Computed values

compound & space group & case & functional & remark & result \\
\hline
RbBr2Cl & P-1 & Se substituting for Br (4-fold site), 1 in 12 & HSE & doubtful: it includes the strain energy of another functional's geometry & ΔE$_{sub}$ 1.01 eV \\
Ca$_2$MnBr$_6$ & - & sulfur incorporated on the bromine sublattice (S$_\text{Br}$) (next to 2 Ca and 1 Mn) in a sheet, 1 in every 18 substituted & GGA-PBEsol & doubtful & VBM depth below vacuum 6.18 eV \\
(010)-oriented MgSn$_2$Sb$_2$ surface & Cmc2$_1$, #36 & film thickness 8.6 Å & HSE & doubtful: this k-mesh is coarse for a metal & VBM depth below vacuum 4.58 eV \\
Al2GaPAs2 & Imm2 & (010) surface, 17.8 Å film & revTPSS & doubtful: it includes the strain energy of another functional's geometry & γ$_{surf}$ 0.79 J/m² \\
Na$_2$Al$_2$SSe$_3$ & C2, #5 & antimony incorporated on the sulfur sublattice (Sb$_\text{S}$), 1 in every 6 substituted & DFT-LDA & doubtful: it includes the strain energy of another functional's geometry & ΔE$_{sub}$ 3.56 eV \\
Pt$_6$CuIn & P4/mmm, #123 & neutral platinum monovacancy (V$_\text{Pt}$) (next to 4 Cu and 8 Pt), calculated in a cell of 32 atoms & DFT-LDA & doubtful: the average over energy may be far from the value at the Fermi level itself, and can even change the other way & DOS near E$_F$ (about ±0.4 eV) 0.851 states/eV per atom \\
delafossite CuAlO2 & R-3m & Pd substituting for Cu, 1 in 16 & GGA-PBEsol & - & net spin magnetisation per cell 1 Bohr magnetons; maximum site-projected spin moment 0.264 Bohr magnetons \\
Ca$_2$Mg$_3$Ir & P6$_3$/mmc, #194 & sodium incorporated on the calcium sublattice (Na$_\text{Ca}$), 1 in every 12 substituted & SG4 & - & ΔE$_{sub}$ 0.70 eV \\
Tl$_2$SeI$_4$ & I4/mmm, #139 & - & PET-MAD-S 1.6 (machine-learned potential) & - & softest optical mode frequency at q = 0 (negative if unstable) 31.72 cm-1 \\
ZnWO4 & P2/c & As substituting for W, 1 in 4 & HSE & - & calculated largest energy gap near the Fermi level 3.248 eV; calculated energy of the lowest unoccupied state relative to the highest occupied state 0.303 eV; net spin magnetisation per cell 1 Bohr magnetons; maximum site-projected spin moment 0.282 Bohr magnetons \\
Y$_2$Ir$_3$PdGa$_4$ & C222, #21 & - & r²SCAN & - & unit cell dimension a 5.866 Å; b 5.868 Å; c-axis lattice parameter 10.43 Å \\
(100)-oriented Mg$_2$AuGaSe$_4$ surface & I-42m, #121 & film thickness 14.8 Å & HSE & - & mean nearest-neighbour distance 2.432 Å; separation of the film's two opposite outermost atomic planes 15.39 Å; minimum nearest-neighbour distance 2.309 Å \\
Cu$_3$AgZn$_2$Zr$_2$Se$_8$ & C2, #5 & - & HSE & - & optical transition energy (median) 4.552 eV \\
(11-20)-oriented FeCo$_3$ surface & R-3m, #166 & film thickness 7.4 Å & r²SCAN & - & calculated band gap 0.00 eV \\
Sc$_6$CuSe$_2$ & P-62m, #189 & - & LAK & doubtful: it includes the strain energy of another functional's geometry & formation energy -0.69 eV/atom \\
Pt$_4$NiGa & Cmmm, #65 & - & OFR2 & doubtful: it includes the strain energy of another functional's geometry & formation energy -0.33 eV/atom \\